First-principles data

[DFT-r2SCAN] 4H-SiC (space group P63mc), vacancy of Si next to interstitial F, 4H polytype, charge -2, Cs symmetry, local vibrational mode: the only one, mainly a stretch of C-F (remark: may lie within the host's longitudinal optical band): share of the mode's kinetic energy (on a C 1.43 Å from the defect's F) = 0.60, share of the mode's kinetic energy (on the defect's F) = 0.31, angle of the motion from the c axis (for the defect's F) = 4 degrees